DFT results

With r2SCAN+rVV10, we obtain for Immm LiC(101) on P-4m2 AlInP2(100) [zincblende (110)] a work of separation per unit area of 0.961 J/m², a shortest interfacial contact distance of 2.00 Å and an interface dipole barrier of -2.23 eV.

With r2SCAN+rVV10, we obtain for CaS(100) covered by ScPt3(100) (remark: this method failed a lab check: work of separation) a work of separation per unit area of 1.62 J/m².

Calculations on Al5C3N(0001) covered by Ca(111) with r2SCAN+rVV10 (remark: this method failed a lab check: work of separation) yield a work of separation per unit area of 0.694 J/m².

With r2SCAN+rVV10, we obtain for monolayer ZrSeS stacked on monolayer Mo0.75W0.25Se2 an E_bind of 15.6 meV Å⁻², a van der Waals gap of 3.40 Å and an interfacial dipole step ΔV of 0.0851 eV.

Calculations on As2S3(010) covered by Pb(100) with r2SCAN+rVV10 yield a shortest interfacial contact distance of 3.18 Å and an interface dipole barrier of -0.517 eV.

Calculations on P63/mmc Ru(10-10) on P-4m2 Ga2AsP(001) [zincblende (100)] with r2SCAN+rVV10 yield a shortest interfacial contact distance of 2.29 Å and an interface dipole barrier of 0.448 eV.

Calculations on Sr2Si(001) covered by Ca2Sn(001), lattice match 2 with r2SCAN+rVV10 yield a work of separation per unit area of 1.44 J/m², a shortest interfacial contact distance of 3.03 Å and an interface dipole barrier of 0.605 eV.

With r2SCAN+rVV10, we obtain for SrS(100) covered by AgSbF6(100) a work of separation per unit area of 0.861 J/m², a shortest interfacial contact distance of 2.33 Å and an interface dipole barrier of 0.676 eV.